{"formula": "dissociative attachment process e + HCO → H⁻ + CO in the gas phase", "xc": "ωB97M-V//ωB97X-D3(BJ)", "remark": "not checked against measurements", "thermochemical onset at 0 K [eV]": -0.15}
{"formula": "substitutional Ti on the Si site at the Si-terminated CoSi2(111)/Ta-terminated WC-type TaN(0001) coincidence interface", "case": "one solute atom per 0.86 nm², matched at 7:12 surface cells, rotated by 10.9°, TaN strained by -2.2% and -2.2%", "xc": "r²SCAN", "remark": "this method missed its lab check; an idealized interface, with no sites tried inside the TaN; the conductor would break within itself first", "change in Griffith work of interfacial separation per solute atom (Rice-Wang, negative if embrittling), solute on the TaN fracture surface [eV]": 2.58, "change in interfacial work of separation ΔW_sep per area, solute on the TaN side after fracture [J/m²]": 0.48}
{"formula": "aqueous conversion of [Zn(C2H5O7P2)(H2O)4]⁻ (octahedral, singlet, ligand bound by 2 phosphoryl O, protonated at alcohol O and phosphoryl O) to [Zn(C2H5O7P2)(H2O)2]⁻ (tetrahedral, singlet, ligand bound by 2 phosphoryl O, protonated at alcohol O and phosphoryl O)", "case": "balanced by liquid water; ligand, in any protonation state: 1-hydroxyethane-1,1-diphosphonate", "xc": "ωB97M-V/SMD//B3LYP-D4 with no outer waters", "remark": "not checked against measurements", "ΔG° at 25 °C [kJ mol⁻¹]": 8.1}
{"formula": "Si2N2O", "sg": "Cmc21", "case": "Al on Si's site, net spin 1 μB at charge 0 and 0 μB at charge -1", "xc": "HSE", "generalized coordinate change ΔQ, charge states 0/-1 [amu^½ Å]": 1.31, "ΔR_max between charge states 0 and -1 [Å]": 0.13}